Calculated properties

ZnSnO3 [C2/m], (100) surface, 6.3 Å film | PBE+D3 | ionization potential: 6.16 eV